DFT results

Compound	Symmetry	Functional	Remark	Result
LuYLi2S4	I-4m2	SCAN	-	orientationally averaged effective hole mass (harmonic average) 0.588 m0; mixing enthalpy with respect to I41/amd LiLuS2 and I41/amd LiYS2 3.052 meV per atom
LiAlC2O6	R-3	r2SCAN	doubtful	orientationally averaged effective hole mass (harmonic average) 3.510 m0
GaScY2N4	Pmmm	WC	-	orientationally averaged effective hole mass (harmonic average) 0.317 m0
Mg4PAsI2	P2/m	HISS+SOC	-	orientationally averaged effective hole mass (harmonic average) 0.340 m0
AlGa2InSb3As	Amm2	r2SCAN	doubtful: the gap is so narrow that the bands may be inverted	orientationally averaged effective hole mass (harmonic average) 0.076 m0
AlGa2PAs2	Imm2	PBEsol	-	orientationally averaged effective hole mass (harmonic average) 0.175 m0; GH 44.36 GPa; Young's modulus (Voigt–Reuss–Hill average) 111.2 GPa; Poisson's ratio νH in the Hill approximation 0.253; empirically estimated Vickers hardness 6.699 GPa
IrPbRbH6	F-43m	TASK	doubtful	orientationally averaged effective hole mass (harmonic average) 3.208 m0
K3YNb2O8	P-3m1	PBEsol	-	orientationally averaged effective hole mass (harmonic average) 3.115 m0; GH 21.78 GPa; Young's modulus (Voigt–Reuss–Hill average) 55.78 GPa; C11 90.81 GPa; C12 27.87 GPa